Simulation summary

crystal, symmetry, case, method, remark, result
CaAl₂HfO₆, R32, at 9 GPa, GGA-PBEsol, -, volume 9.4 Å³ per atom
InS (indium monosulfide), C2/m, -, SCAN, doubtful: it includes the strain energy of another functional's geometry, energy relative to the P-6m2 structure 20.11 meV/atom